First-principles data

Compound & Symmetry & Case & Functional & Volume [Å³/atom] \\
\hline
CsRbCaBrI3 & Imm2 & - & PBEsol & 45 \\
RePt3 & I4/mmm & - & r2SCAN+SOC & 15 \\
Li₂AcGaSe₃S & Cm & - & r²SCAN & 23 \\
Pb₃Zn₂S₄Te & R3m & - & r²SCAN & 30 \\
La₂Ni₈SiGe & Immm & - & HSE06 & 14 \\
hafnium zirconium titanium nitride (Hf₂ZrTiN₄) & Pmmm & - & r²SCAN & 11 \\
LaInSi2 & P-3m1 & -4.5% biaxial strain in the (11-20) plane & PET-OMAD-S (machine-learned potential) & 22 \\
indium selenide (InSe₃) & P1 & - & PET-OMat-S+D3(BJ) (machine-learned potential) & 28 \\